Computed values

Compound	Symmetry	Case	Theory	Remark	Result	experiment
Ca6STeSe4	C2/m	-	PET-MAD-S 1.6 (machine-learned potential)	-	K_0 50 GPa	-
HgSnSe2	P63mc	-	rVV10	-	formation energy per atom -0.2 eV atom⁻¹	-
SnSi8C	R3m	-	GFN1-xTB (tight binding)	-	mean density of states in a window of roughly ±0.2 eV centred on E_F 0.162 states/eV per atom	-
GeS2	P21/c	-	SevenNet-l3i5+D3(BJ) (machine-learned potential)	-	formation energy per atom -0.4 eV atom⁻¹	GeS2 (phase not stated): formation enthalpy -125.4 kJ/mol (298 K)
In2Mg6Ca	P4/mmm	-	DFT-PBEsol	-	formation energy per atom -0.1 eV atom⁻¹	-
Cu2InPd3	P-3m1	-	MACE-MPA-0 (machine-learned potential)	-	V/N 16 Å3/atom	-
BiAs3S2Te4	R3m	-	PET-OMat-S+D3(BJ) (machine-learned potential)	-	V/N 26 Å3/atom	-
NiCuS2	P-4m2	-	rVV10	-	C33 41.69 GPa; C44 6.06 GPa; frequency of the highest optical mode at Γ in the computed cell 286.4 1/cm; ν_H 0.339	-
Bi2Pb4O	I4/mmm	at the lattice parameters of Ca4Bi2O	MACE-MPA-0 (machine-learned potential)	-	minimum optical phonon frequency ω_min at the Γ point (imaginary modes negative) -150.3 1/cm	-
Co3HfB	Pm-3m	-	DFT-PBEsol	-	K_0 238 GPa	-
Ru4GeSi3	R3	at 4 GPa	DFT-PBEsol	-	minimum optical phonon frequency ω_min at the Γ point (imaginary modes negative) 153.0 1/cm; average lattice thermal conductivity at 300 K 12.16 W/m-K; phonon thermal conductivity perpendicular to the c-axis at 300 K 11.79 W/m-K; lattice thermal conductivity parallel to c (300 K) 12.91 W/m-K; directionally averaged lattice thermal conductivity at 300 K without isotope scattering 12.55 W/m-K	-
HfWS3Se	P3m1	-	DFT (LDA)	doubtful: it includes the strain energy of another functional's geometry	formation energy per atom -1.1 eV atom⁻¹	-